crystal & space group & system & theory & remark & result \\
\hline
Y2RuNi & P4/mmm & (110) surface, 4.7 Å film & HSE06 hybrid DFT & doubtful & DOS within ~0.2 eV of E_F 0.550 states/eV per atom \\
GaPt₂Mg₄Ge & - & (11-20) surface slab, film thickness ~11 Å, plane indexed on the ordered lattice, Hg replacing the outermost Mg atoms & WC & doubtful & DOS within ~0.2 eV of E_F 0.341 states/eV per atom \\
SrFe2P2 & I4/mmm & (101) surface, 3.6 Å film & HSE06 hybrid DFT & - & DOS within ~0.2 eV of E_F 0.178 states/eV per atom; spin polarization near the Fermi level 46.25 %; largest on-site spin moment 2.622 μ_B \\
BaGa2Ge2 & I4/mmm & (100) surface, 4.5 Å film & r2SCAN+D3(BJ)-ATM & - & DOS within ~0.2 eV of E_F 0.224 states/eV per atom \\
(110)-oriented ZnCoRhMn surface & F-43m & 6.1 Å thin film & HSE06 hybrid DFT & - & DOS within ~0.2 eV of E_F 0.370 states/eV per atom; spin polarization near the Fermi level -23.74 %; largest on-site spin moment 4.201 μ_B \\
(10-10)-oriented In₃RuY₃Ge₂ surface & P-62m & 18.8 Å thin film & r2SCAN meta-GGA & - & DOS within ~0.2 eV of E_F 0.434 states/eV per atom \\
(100)-oriented Pd₂SrSb surface & Pnma & 11.6 Å thin film & DFT-LDA & - & DOS within ~0.2 eV of E_F 0.559 states/eV per atom \\
Ta₂NiS₆ & C2/m & - & DFT (PBEsol) & - & DOS within ~0.2 eV of E_F 0.165 states/eV per atom \\